Simulation summary

orthorhombic AlCa₃As₃ (space group Pnma, No. 62)
functional: r2SCAN+rVV10
crystal density: 3.63 g/cc
ΔE vs. competing phases: -28 meV/atom
crystal binding energy relative to isolated atoms: 4.07 eV atom⁻¹

TiAl3-type InPd₃ (space group I4/mmm, No. 139)
functional: r2SCAN meta-GGA
crystal density: 11.27 g/cc
ΔE vs. competing phases: 6 meV/atom
crystal binding energy relative to isolated atoms: 4.17 eV atom⁻¹
electronic density of states at the Fermi level N(E_F): 0.34 per eV per atom

Ti2C (space group Fd-3m)
functional: r2SCAN meta-GGA
crystal density: 4.46 g/cc
ΔE vs. competing phases: 5 meV/atom
crystal binding energy relative to isolated atoms: 6.40 eV atom⁻¹
electronic density of states at the Fermi level N(E_F): 0.38 per eV per atom

orthorhombic ZrLa₂O₅ (space group Pnma, No. 62)
functional: r2SCAN meta-GGA
crystal density: 5.65 g/cc
ΔE vs. competing phases: 23 meV/atom
crystal binding energy relative to isolated atoms: 7.21 eV atom⁻¹

BaMg2O3 (space group P-3m1)
functional: r2SCAN meta-GGA
crystal density: 5.11 g/cc
ΔE vs. competing phases: 339 meV/atom
crystal binding energy relative to isolated atoms: 4.90 eV atom⁻¹

C15b Ni₅Zr
functional: r2SCAN meta-GGA
crystal density: 8.70 g/cc
ΔE vs. competing phases: 0 meV/atom
crystal binding energy relative to isolated atoms: 5.13 eV atom⁻¹
electronic density of states at the Fermi level N(E_F): 0.68 per eV per atom

orthorhombic In₅Ag₂Ba (space group Immm, No. 71)
functional: r2SCAN meta-GGA
crystal density: 7.41 g/cc
ΔE vs. competing phases: 30 meV/atom
crystal binding energy relative to isolated atoms: 2.78 eV atom⁻¹
electronic density of states at the Fermi level N(E_F): 0.33 per eV per atom

tetragonal La₅CaSe₈ (space group I-4, No. 82)
functional: r2SCAN meta-GGA
crystal density: 6.05 g/cc
ΔE vs. competing phases: 18 meV/atom
crystal binding energy relative to isolated atoms: 5.31 eV atom⁻¹
electronic density of states at the Fermi level N(E_F): 0.58 per eV per atom